Crystal	Symmetry	Functional	Result
intermetallic BaSrNi3	P3m1	r²SCAN+rVV10	unscreened Drude ħω_p 2.90 eV; unscreened plasma energy (minimum over polarisation directions) 2.17 eV; lowest volume plasmon energy Ep 6.78 eV; LSPR quality factor −ε′/ε″ (λ = 633 nm) 0.22; solar energy absorption of an opaque layer 44 %; daylight transmission at 10 nm thickness 41 %
WAlGe (tungsten aluminum germanide)	I4mm	r2SCAN	unscreened Drude ħω_p 3.74 eV; unscreened plasma energy (minimum over polarisation directions) 2.78 eV; lowest volume plasmon energy Ep 20.26 eV; interband absorption onset energy 0.49 eV; solar energy absorption of an opaque layer 53 %; daylight transmission at 10 nm thickness 35 %
Li2FeRh3O8 (lithium iron rhodium oxide)	R-3m	r²SCAN+U	unscreened Drude ħω_p 0.95 eV; unscreened plasma energy (minimum over polarisation directions) 0.66 eV; lowest volume plasmon energy Ep 1.29 eV; transparency window width above the plasmon energy 1.13 eV; solar energy absorption of an opaque layer 78 %; daylight transmission at 10 nm thickness 81 %
LaNiCuGaSn	P4/nmm	r2SCAN	unscreened Drude ħω_p 3.84 eV; unscreened plasma energy (minimum over polarisation directions) 2.81 eV; lowest volume plasmon energy Ep 13.43 eV; LSPR quality factor −ε′/ε″ (λ = 633 nm) 0.24; solar energy absorption of an opaque layer 43 %; daylight transmission at 10 nm thickness 36 %
Ca3PtAu2	Cmmm	r2SCAN	unscreened Drude ħω_p 5.93 eV; unscreened plasma energy (minimum over polarisation directions) 5.87 eV; lowest volume plasmon energy Ep 10.83 eV; LSPR quality factor −ε′/ε″ (λ = 633 nm) 0.41; solar energy absorption of an opaque layer 35 %; daylight transmission at 10 nm thickness 35 %
AgAuSb (silver gold antimonide)	F-43m	r2SCAN	unscreened Drude ħω_p 6.15 eV; lowest volume plasmon energy Ep 11.70 eV; LSPR quality factor −ε′/ε″ (λ = 633 nm) 0.22; solar energy absorption of an opaque layer 41 %; daylight transmission at 10 nm thickness 43 %; average imaginary part of the interband relative permittivity (800–2500 nm) 13
intermetallic La2CuBi4	P-4m2	r²SCAN+rVV10	unscreened Drude ħω_p 4.87 eV; unscreened plasma energy (minimum over polarisation directions) 1.84 eV; lowest volume plasmon energy Ep 12.84 eV; solar energy absorption of an opaque layer 44 %; daylight transmission at 10 nm thickness 35 %; energy width ΔE of the hyperbolic window 0.21 eV
intermetallic Co2CuGa3	P4/mmm	r2SCAN	unscreened Drude ħω_p 4.70 eV; unscreened plasma energy (minimum over polarisation directions) 3.76 eV; lowest volume plasmon energy Ep 17.48 eV; solar energy absorption of an opaque layer 44 %; daylight transmission at 10 nm thickness 28 %; energy width ΔE of the hyperbolic window 0.00 eV